DFT (PBE) gives FeIr2Ni4Ge (P4/mmm) (-0.5% biaxial strain in the (100) plane) a net magnetic moment of 0.69 μB/atom.
PBE+D3(BJ) predicts that GeF2 (Pnma, No. 62) has a longest distance from Ge to its first shell of neighbours of 1.999 Å.
DFT (PBEsol) predicts that HfNbO4 (P-4m2, No. 115) has a formation energy of -2.97 eV/atom.
DFT (PBEsol) gives VMoGe4 (P21/m) (-3% uniaxial strain along [100]) a density of states within about 0.4 eV of the Fermi level of 0.436 states/eV per atom, an energy relative to the unstrained cell of 10.12 meV/atom and a uniaxial stress, positive in tension of -7.029 GPa.
DFT-LDA gives ScNbSe4 (P-6m2, No. 187) a formation energy of -0.95 eV/atom.
PET-MAD-S 1.6 (machine-learned potential) predicts that rock-salt ScBi (Fm-3m) (-0.5% uniaxial strain along [111]) has a volume of 27.3 Å³/atom.
r2SCAN meta-GGA predicts that FePtNi6 (P4/mmm) has a density of states within about 0.2 eV of the Fermi level of 0.965 states/eV per atom, a spin polarisation near the Fermi level of -66.96 % and a largest spin moment on one atom of 3.105 μB.
r2SCAN meta-GGA predicts that RuCuAl2 (Cmme, No. 67) (-2.4% strain applied along the [100] axis) has a lattice constant a of 4.948 Å, a lattice constant b of 8.188 Å, a lattice constant c of 5.134 Å, a density of 6.979 g/cm³, a mean distance to the nearest neighbour of 2.510 Å and a shortest distance from Cu to its first shell of neighbours of 2.474 Å.
DFT-LDA predicts that 1T-HfS2 (P-3m1) (-1.5% biaxial strain in the (0001) plane) has a calculated smallest direct gap of 1.519 eV.
MACE-MPA-0 (machine-learned potential) gives Ge2HfSiO6 (P4/mmm) a lowest optical phonon at the zone centre (negative if imaginary) of -348.8 cm⁻¹.
GFN1-xTB (tight binding) predicts that Ag3CuI4 (P-43m, No. 215) has a mean electron effective mass of 0.30 m_e.
DFT (PBE) predicts that TaWCSi (R3m) (-1% biaxial strain in the (0001) plane) has a volume of 13.6 Å³/atom.
DFT (PBEsol) gives FePt2Mn (Pmmm) a density of states within about 0.4 eV of the Fermi level of 0.682 states/eV per atom and a largest spin moment on one atom of 3.396 μB.
MACE-MPA-0 (machine-learned potential) gives ScGaO3 (C2/c, No. 15) a bulk modulus of 111 GPa.
DFT (PBEsol) gives VNiSi (F-43m) (on the lattice of TaNiSi) a net magnetic moment of 0.32 μB/atom.
MACE-MPA-0 (machine-learned potential) gives Ga2Al2PSb3 (P-4m2, No. 115) a shear modulus (Hill average) of 28.31 GPa, a Young's modulus (Hill average) of 73.09 GPa, an elastic constant C11 of 97.55 GPa, an elastic constant C12 of 25.37 GPa, an elastic constant C13 of 47.83 GPa and an elastic constant C33 of 88.00 GPa.